DFT results

Within DD-r2SCANH, (H3O)AlF4 [C2/m] is found to have a computed bandgap of 13.8 eV.
BaSc2OF6 [Cmcm] was studied in r2SCAN, where its ρ equals 4.23 g/cm³ and its crystal binding energy relative to isolated atoms equals 5.99 eV/atom.
Within r2SCAN+U, KAgNiF6 [F-43m] is found to have a maximum on-site magnetic moment of 1.47 Bohr magnetons and a saturation magnetisation μ_0M_s of 0.00 T.
TlYb2AsTe4 [Cmm2] was studied in r2SCAN, where its shear modulus G equals 22 GPa and its Young's modulus equals 55 GPa.
Within r2SCAN+rVV10, cesium thallium trichloride [P21/c] is found to have a formation enthalpy of -1.6 eV/atom.
Within r2SCAN+rVV10, potassium nonachlorodimolybdate(III) [P63/m] is found to have a computed bandgap of 2.3 eV.
Within r2SCAN+rVV10, CsTaSe5 [P21] is found to have a computed bandgap of 0.7 eV.
ordered CuGa0.5Al0.5Te2 [I-42m] was studied in r2SCAN+rVV10, where its formation enthalpy equals -0.3 eV/atom.